At the r2SCAN level, Ti₆ZnAl in #200 shows a calculated electronic band gap of 0.0 eV.

At the PBEsol level, Mg₆Pd₂Cu(11-20) in #164 (4.6 Å slab) shows an average DOS within approximately ±0.2 eV of the Fermi level of 0.522 states/eV per atom.

At the PBEsol level, the neutral Cd vacancy (site 7 of 7) in Cd₇S₃SeTe₃ in #160 (cell size N_atoms = 42) (remark: doubtful: the moment doesn't fit the electron count, so bands are partly filled on this k-mesh) shows a net spin magnetization integrated over the cell of 0.535 μB and a largest on-site spin moment of 0.123 μB.

According to HSE06, substitutional Cl on the O site (6-fold site) in Na₂MgIrO₄ in #10 (1-in-16 replacement) has an average DOS within approximately ±0.4 eV of the Fermi level of 0.006 states/eV per atom, a net spin magnetization integrated over the cell of 3 μB and a largest on-site spin moment of 0.601 μB.

At the r2SCAN level, Pd₄CuAgSn₈ in #12 (remark: doubtful: it includes the strain energy of another functional's geometry) shows a heat of formation of -0.3 eV atom⁻¹.

According to HSE06, Ag₃ZnIn₈(111) in #221 (7.5 Å slab) (remark: doubtful) has an average DOS within approximately ±0.2 eV of the Fermi level of 0.340 states/eV per atom.

According to HSE06, a (110)-oriented slab of TiRhAs (≈8-Å-thick layer with the outermost As substituted by Sb, indices in the ordered crystal's lattice basis) has a calculated electronic band gap of 0.4 eV.

According to PBEsol, CoSe₂(001) in #227 (9.6 Å slab) has a γ_surf of 0.5 J/m^2.

According to LDA, MnCrAlO₄ spinel in #74 has a largest on-site spin moment of 4.663 μB.

At the PBEsol level, Cd₅S₃Se₂(010) in #8 (6.3 Å slab) shows a γ_surf of 0.4 J/m^2.

At the r2SCAN level, La₆BiSe₅ in #12 shows an average DOS within approximately ±0.4 eV of the Fermi level of 0.555 states/eV per atom.

According to r2SCAN, the neutral O vacancy in K₃CoN₆O₁₂ in #202 (pure-element reservoirs, 44-atom supercell) has a defect formation enthalpy ΔHf of 2.1 eV.

At the HSE06 level, VSiO₃(001) in #15 (7.4 Å slab) (remark: not the ground state) shows an ionization potential of 4.5 eV.

According to PBEsol, Hf₃ZrCo₂(110) in #26 (3.8 Å slab) has an E_vac − EF of 3.3 eV.

According to LDA, In₃Al₃N₄As₂ in #8 has an average DOS within approximately ±0.4 eV of the Fermi level of 0.096 states/eV per atom.

At the r2SCAN level, Mg₂ZrPt₃ in #123 shows an average DOS within approximately ±0.4 eV of the Fermi level of 0.459 states/eV per atom.

At the LDA level, Cr₄Ni(001) in #69 (9.9 Å slab) shows an E_vac − EF of 4.5 eV.

At the PBEsol level, substitutional Pb on the In site in HfTi₂In in #123 (1-in-8 replacement) shows an average DOS within approximately ±0.4 eV of the Fermi level of 1.187 states/eV per atom.

According to PBEsol+DMFT, MoGaO₃ in #15 (remark: not the ground state) has a highest long-lived on-site d-electron moment in the paramagnetic (PM) phase of 2.788 μB and a largest instantaneous d-shell magnetic moment of 2.943 μB.

According to MACE-MPA-0 (machine-learned potential), NbWPtAl₃ in #160 has a Debye temperature from elastic constants of 361.4 K.

At the mBEEF level, substitutional Be on the Zn site in wurtzite ZnSe (1-in-24 replacement) (remark: doubtful: it includes the strain energy of another functional's geometry) shows a substitution energy E_sub of -0.1 eV.

At the r2SCAN level, CoPS(010) in #14 (5.3 Å slab) shows a γ_surf of 1.5 J/m^2.

At the HISS level, a (100)-oriented slab of CaPd₄In₂ (≈8-Å-thick layer with the outermost In substituted by Ga, indices in the ordered crystal's lattice basis) shows an E_vac − EF of 4.3 eV.

At the B3PW91 level, substitutional Ir on the Si site (site 2 of 2) in coesite (SiO₂) (1-in-8 replacement) shows a calculated widest band gap in the vicinity of the Fermi level of 2.588 eV, a calculated gap between the highest occupied and lowest unoccupied levels of 2.588 eV, a net spin magnetization integrated over the cell of 1 μB and a largest on-site spin moment of 0.643 μB. In experiments on undoped SiO2 (phase not stated), the band gap is 9.0 eV (indirect).

According to PBEsol, WIr₃Co₂(110) in #12 (7.6 Å slab) has an average DOS within approximately ±0.2 eV of the Fermi level of 1.407 states/eV per atom, a spin polarisation near the Fermi level of -24.88 % and a largest on-site spin moment of 1.767 μB.

According to LDA, TiNbWAl in #216 (remark: doubtful: it includes the strain energy of another functional's geometry) has a heat of formation of -0.2 eV atom⁻¹.

According to GFN1-xTB (tight binding), a neutral Ge-on-Si antisite defect (site 2 of 3) in Ge₄Si₃ in #119 (cell size N_atoms = 70) has a calculated gap between the highest occupied and lowest unoccupied levels of 0.130 eV.

According to r2SCAN, Hf₂AsP in #166 has an a of 3.740 Å and a unit-cell parameter c of 18.59 Å.

According to TM, Sr₃Ca₅ in #166 has a calculated electronic band gap of 0.0 eV.

According to HSE06, LiAuH₂(11-20) in #166 (7.8 Å slab) has an ionization potential of 5.2 eV.

According to MS1, the (101) surface of PtAl4Ge in P4/mmm (10.3 Å film) has an average DOS within approximately ±0.2 eV of the Fermi level of 0.180 states/eV per atom.

At the HISS level, SrNi₂Ge₂(101) in #139 (7.6 Å slab) shows an E_vac − EF of 4.2 eV.